DFT results

r2SCAN+rVV10//rev-vdW-DF2 run on Ir(MeCp)(cod) adsorbed on Ir(111) precovered with 3.7 N per nm², 1.61 nm² cell, cod: 1,5-cyclooctadiene (remark: the same calculation in rev-vdW-DF2 missed its lab check on clean surfaces) finished: binding energy to the surface (negative if bound) = -1.63 eV, ΔΔE_ads vs. clean surface (positive = weaker binding) = 0.01 eV
PBEsol run on cluster of 3 Sn atoms on α-cristobalite SiO2(101) terminated by 2.4 OSi(CH3)3 and 2.4 OH groups per square nanometer, lowest form found, unreacted with the surface (remark: the same calculation in r2SCAN+rVV10 missed its lab check; may include a change of the surface itself; an atom lies within the surface; the program warned about an electronic state; a cluster changed between flat and heaped in this method; the flat form isn't level) finished: average binding energy per atom of the supported cluster, free-atom reference (positive = bound) = 2.09 eV
PBEsol ΔSCF on r2SCAN+rVV10 geometries run on bare θ-TaN(0001), ending in Ta, Mo atom (in ClMo; bonded to Cl, and to 3 Ta of the surface) of reacted MoO2Cl2 (split into ClMo (on Ta), 2 × O (on Ta) and Cl (on Ta)), coverage 1.12 per nm² (remark: its lab check passed, but had no case like this; the surface is metastable, as it has a lower form; its calibration, in a metal, may not carry over; other products may be lower; less sure for a transition metal in a compound) finished: Mo 3d5/2 binding energy (referenced to the Fermi level, calibrated to one measured line) = 227.02 eV
RPBE + harmonic transition-state theory on rescaled rev-vdW-DF2 geometries and vibrations run on migration of atomic hydrogen out toward the stepped (211) face of rhodium, the most weakly bound atom of an adsorbed layer of 9.9 H atoms/nm² (7 per cell), with the others left on the surface, from its most stable site 2.15 to 4.3 Å deep to that up to 2.15 Å deep, no tunneling (remark: not checked against measurements) finished: log₁₀(k/s⁻¹) at 200 °C = 8.4, log₁₀(k/s⁻¹) at 300 °C = 9.1, log₁₀(k/s⁻¹) at 400 °C = 9.7